{"compound": "unsupported 5-cation-layer Hf0.5Zr0.5O2 (111) slab cleaved from the monoclinic P21/c phase", "system": "Hf/Zr alternating plane by plane, coverage of 1 added O (as peroxide) per 49 Å² on each face", "method": "r2SCAN+rVV10", "remark": "not checked against measurements", "E_surf (mean of both faces, relative to the crystal and free O2 at 0 K) [J/m2]": 1.71, "E_form from bulk monoclinic P21/c and free molecular O2 at 0 K [meV per cation]": 523.1, "reaction energy per O added to the bare film as a peroxide from O2 (negative if favourable) [eV]": 0.206, "vacuum-level difference ΔE_vac between the two sides (absolute value) [eV]": 0.08, "IE shift vs. bare film (from bulk Ev, avg. of both faces) [eV]": 0.24}
{"compound": "amorphous InGaZnO_x (In/Ga/Zn molar ratio 2/2/1)", "system": "In atom (neighbours O at 2.11, 2.15, 2.16, 2.18 and 2.18 Å; nearest metal Ga at 3.06 Å), melt-quench model no. 2, without defects", "method": "HSE06 ΔSCF on r2SCAN geometries", "remark": "not checked against measurements; a learned potential made the glass", "In 3d core-level binding energy shift relative to the In average in the defect-free film [eV]": 0.38}
{"compound": "α-cristobalite SiO2(101) with 4.9 single silanols per nm²", "system": "C atom (in C6H17N2OZr; bonded to 2 H, N and C; one of 2 alike) of the adsorbed product of the step O-Zr(NEtMe)3* + H2O → O-Zr(NEtMe)2(OH)* + HNEtMe (earlier: Zr(NEtMe)4 binds at O-H and loses NEtMe as HNEtMe), coverage 0.61 per nm²", "method": "PBEsol ΔSCF on r2SCAN+rVV10 geometries", "remark": "its lab check passed, but had no case like this; the product may have lower forms", "C 1s binding energy (referenced to the vacuum level of the adsorbate-free surface, calibrated to one measured line) [eV]": 290.64}
{"compound": "an isolated pair of neutral Ar and Cu atoms", "system": "lowest electronic state found, positive if the Cu end is positive", "method": "scalar-relativistic r2SCAN", "μ(R = 0.5 Å) [D]": -3.39, "μ(R = 0.6 Å) [D]": -4.23, "μ(R = 0.7 Å) [D]": -0.16, "μ(R = 0.8 Å) [D]": -0.81, "μ(R = 0.9 Å) [D]": -0.85, "μ(R = 1 Å) [D]": -1.03}
{"compound": "monoclinic ZrO2", "space_group": "P21/c", "system": "C on O's site next to interstitial H, charge 0, spin 1/2, on the O site with 3 Zr at a mean 2.09 Å, about C1 symmetry, nucleus: Zr with 6 O at 2.10 to 2.24 Å, 1 C at 2.21 Å and 1 H at 2.25 Å, 2.21 Å from the atom with the most spin", "method": "HSE06 hybrid DFT", "remark": "this charge is never the stable one; the isotropic part is numerically unsure by about 3 MHz; the isotropic part lacks core polarization", "⁹¹Zr hyperfine interaction tensor eigenvalue closest to zero [MHz]": -16.9, "A(⁹¹Zr) principal value (middle in magnitude) [MHz]": -18.4, "⁹¹Zr hyperfine interaction tensor eigenvalue of greatest magnitude [MHz]": -30.8}
{"compound": "amorphous Si44N62H26 (a model of SiN:H at 20 at.% H concentration)", "system": "reaction Si-H + NH3 → Si-NH2 + H2 of one molecule with one Si-H bond, one bond (r = 1.48 Å) selected for low ETS, attacked Si with r(Si–H) = 1.48 Å and r(Si–N) = 1.78/1.81/1.82 Å, leaving H CN = 1 (Si)", "method": "r2SCAN on r2SCAN+rVV10 geometries", "remark": "not checked against measurements; the glass is a bond-switching model", "energy of the molecular precursor state relative to the gas-phase molecule plus the empty glass [eV]": -0.41}
{"compound": "amorphous InGaZnO_x (In/Ga/Zn molar ratio 4/2/3)", "system": "O atom (bonded to 2 In and 1 Ga; 2.78 Å from the defect) at interstitial H (charge -1; as H on metal; nearest metals Ga at 1.8 Å, In at 1.8 Å, Zn at 2.5 Å, In at 2.8 Å and Ga at 2.8 Å)", "method": "r2SCAN meta-GGA", "remark": "such values missed their lab check; a learned potential made the glass; usually not the lowest form at this charge", "¹⁷O C_Q [MHz]": 5.09, "electric-field-gradient (EFG) asymmetry η": 0.68}
{"compound": "non-crystalline Ga-Zn oxide of metal composition Ga:Zn = 2:1", "system": "O atom (bonded to 1 Ga and 2 Zn at 1.83 to 1.95 Å), melt-quench model no. 2, without defects", "method": "r2SCAN meta-GGA", "remark": "such values missed their lab check; a learned potential made the glass", "¹⁷O C_Q [MHz]": 5.59, "electric-field-gradient (EFG) asymmetry η": 0.39}
{"compound": "bare Pt(111)", "system": "reaction Hacac → acac* + H* (by O-H scission; Hacac = acetylacetone (enol)), 1.07 nm² cell", "method": "RPBE//r2SCAN+rVV10", "remark": "not checked against measurements; its electronic state is in doubt", "reaction energy before product desorption, relative to the separated reactants [eV]": 0.81}
{"compound": "an O vacancy with added N near the interface of amorphous Al2O3 on amorphous In3GaZn2O8", "system": "6.7 Å into the amorphous In3GaZn2O8 from interface 2", "method": "HISS", "remark": "one site in one model; a metastable level in HSE06; the glass itself may hold the carrier; includes a wider rearrangement of the stack; the same calculation in HSE06 missed its lab check", "ε(+2/+1) − E_VBM, a-In3GaZn2O8 [eV]": 2.23}
{"compound": "ring-closed CCCHCHCH adsorbed on the aluminum-terminated (110) face of Al3Ti", "method": "rev-vdW-DF2", "shortest C-Al distance (adsorbate C, surface Al) [Å]": 2.05, "shortest C-Ti distance (adsorbate C, surface Ti) [Å]": 2.41, "longest C–C bond in the adsorbed species [Å]": 1.47, "C–H bond length in the adsorbate [Å]": 1.09}
{"compound": "CH3C(O)NCH2* → CH3C(O)NCH* + H* on Ru(0001)", "method": "rev-vdW-DF2", "remark": "this method missed its lab check", "energy barrier for the surface reaction from the adsorbed initial state [eV]": 0.49, "Ea,app (from the gas-phase reactant) [eV]": -2.43}
{"compound": "adsorbed CH3C(CH)N on Si-terminated Mo3Si(110)", "method": "r2SCAN+rVV10//rev-vdW-DF2", "remark": "the same calculation in rev-vdW-DF2 missed its lab check", "ΔE_form with CH4, NH3 and H2 gases as the energy reference [eV]": 2.75}
{"compound": "amorphous InGaZnO_x (In/Ga/Zn molar ratio 2/1/3)", "system": "O atom (neighbours Ga at 1.91 Å (which has 3 O), Zn at 1.95 Å (4 O), Ga at 1.96 Å (5 O), Zn at 2.04 Å (4 O); 2.73 Å from the defect) at an O vacancy (charge +1; the missing O was bonded to 1 In, 1 Ga and 1 Zn; nearest metals Ga at 2.0 Å, Zn at 2.2 Å, In at 2.3 Å, In at 2.9 Å and Zn at 3.2 Å)", "method": "LAK on r2SCAN geometries", "remark": "not checked against measurements; a learned potential made the glass; this form is never the stable one in HSE06", "¹⁷O isotropic hyperfine coupling constant [MHz]": -45.8, "¹⁷O hyperfine coupling Axx (smallest-magnitude principal value) [MHz]": -36.9, "¹⁷O hyperfine principal value (intermediate in magnitude) [MHz]": -37.0, "principal ¹⁷O hyperfine coupling constant of largest magnitude [MHz]": -63.5}
{"compound": "amorphous In-Ga-Zn oxide (In:Ga:Zn = 4:1:1)", "system": "O atom (bonded to 3 In; 3.02 Å from the defect) at interstitial H (charge +1; as a hydroxyl; nearest metals Zn at 2.5 Å, In at 2.6 Å, Ga at 2.6 Å, In at 2.7 Å and In at 3.0 Å)", "method": "r2SCAN meta-GGA", "remark": "such values missed their lab check; a learned potential made the glass", "¹⁷O C_Q [MHz]": 3.20, "electric-field-gradient (EFG) asymmetry η": 0.56}
{"compound": "the reaction Rh(C2H5)(PF3)2* → Rh(C2H4)(PF3)2* + H* on Rh(111)", "method": "r2SCAN+rVV10//rev-vdW-DF2", "remark": "this method puts whole depositions too far uphill; the slab's lower magnetic state isn't used", "energy of reaction with all species adsorbed separately [eV]": -0.45}